Calculated properties

Compound	Symmetry	Case	Method	Remark	Result
4H-SiC	P63mc	Rh on Si's site, in its lowest form at each charge	hybrid DFT (HSE06)	not checked against measurements	relaxation volume in charge state -1 with the Fermi level at the valence band maximum 6.2 Å^3; trace of the relaxation volume tensor for q = -1, E_F at the CBM 5.8 Å^3; strain derivative of the defect formation energy, dE_f/dε, for biaxial tension in the (001) plane, q = -1, E_F at the VBM -97 meV/%; lowest slope of formation energy vs. tensile strain among defect orientations, uniaxial stress along [100], charge -1, Fermi level at the valence band maximum -82 meV/%; max ∂E_form/∂ε for [100] uniaxial stress, tension positive, maximum taken over orientations, charge state q = -1, ε_F = VBM -17 meV/%
monoclinic HfO₂	-	(Liᵢ + C_O) complex, minimum-energy configuration at every charge state	hybrid DFT (HSE06)	not checked against measurements	defect relaxation volume for q = 0 7.1 Å^3